| Compound | Symmetry | Case | Theory | Remark | Result |
|---|---|---|---|---|---|
| TaW2Mo | Imm2, orthorhombic | - | optPBE-vdW | - | volume 17 Å³/atom |
| Ag3Cl2At | Imm2 | - | DFT (PBEsol) | doubtful: it relaxed to a cell whose proportions differ from the given one's by over 8% | volume 29 Å³/atom |
| Ba3SrHf2SeS7 | P1, triclinic | - | MACE-MPA-0 (machine-learned potential) | - | energy of formation -1.8 eV/atom |
| HfTaMo2 | P4/mmm, tetragonal | - | PET-OMAD-S (machine-learned potential) | - | elastic constant C44 31.64 GPa; Poisson's ratio (Hill average) 0.396; longitudinal speed of sound in a polycrystal 4.065 km/s; transverse speed of sound in a polycrystal 1.685 km/s; elastic Debye temperature 220.7 K |
| WMo8 | I4/mmm, tetragonal | +1.2% biaxial strain in the (100) plane | HSE06 hybrid DFT | - | volume 16 Å³/atom |
| KAg3SnSe4 | P-43m, cubic | - | PET-OMat-S (machine-learned potential) | - | energy of formation -0.3 eV/atom |
| Zr2PtS2Se4 | P3m1, trigonal | - | rVV10 | - | energy of formation -1.1 eV/atom |
| ScGaAlN3 | Imm2, orthorhombic | +1.5% uniaxial strain along [010] | PET-OMat-S (machine-learned potential) | - | volume 10 Å³/atom |